DFT results

r2SCAN+rVV10 predicts that AgCdAlTe3 (I-42d) has a magnetic moment per atom of 0.00 μ_B/atom.